DFT results

At the HSE06 on r2SCAN geometries level, an In atom (neighbours O at 2.12, 2.12 and 2.13 Å; nearest metal In at 3.25 Å; 2.36 Å from the defect) with the most spin in its sphere at an O vacancy (charge +1; the missing O was bonded to 3 In and 1 Ga; nearest metals In at 2.3 Å, Ga at 2.3 Å, In at 2.4 Å, In at 2.5 Å and In at 3.6 Å) in low-density non-crystalline InGaZnO$_{4}$ (mass density 4.75 g/cm³) (remark: not checked against measurements; a learned potential made the glass; this method's Ga and In couplings were 30 to 70% too small in two measured radicals; the isotropic part lacks core polarization; this form is never the stable one in HSE06) shows an isotropic ¹¹⁵In hyperfine coupling of 2591 MHz, a principal ¹¹⁵In hyperfine value (smallest in size) of 2511 MHz, a principal ¹¹⁵In hyperfine value (middle in size) of 2513 MHz and a principal ¹¹⁵In hyperfine value (largest in size) of 2750 MHz.